Q: What does MACE-MPA-0 (machine-learned potential) give for Y at the Sc position in Rh₃ScB₄ (P6₃/m) (on 1 of 4 sublattice sites)?
A: The substitution energy E_sub is 0.73 eV.

Task: estimate the PBEsol result for Mg substituting for Bi (3-fold site) in Bi4As3 (R-3m) (1 in 16) (remark: doubtful).
Answer: substitution energy E_sub -0.59 eV